First-principles data

With G0W0@r2SCAN (with r2SCAN's spin-orbit coupling added), we obtain for orthorhombic BaIn₂S₂Te₂ [Cccm] a calculated Eg^dir (G0W0+SOC) of 3.15 eV and a calculated ΔEg (direct minus fundamental, SOC-corrected G0W0) of 0.21 eV.
Calculations on monoclinic C₄F₁₂O₅Sb₂ [C2/c] with G0W0@r2SCAN (with r2SCAN's spin-orbit coupling added) yield a calculated Eg^dir (G0W0+SOC) of 8.50 eV and a calculated ΔEg (direct minus fundamental, SOC-corrected G0W0) of 0.05 eV.
With G0W0@r2SCAN (with r2SCAN's spin-orbit coupling added), we obtain for thortveitite-type Ge₂In₂O₇ a calculated Eg^dir (G0W0+SOC) of 4.49 eV and a calculated ΔEg (direct minus fundamental, SOC-corrected G0W0) of 0.00 eV.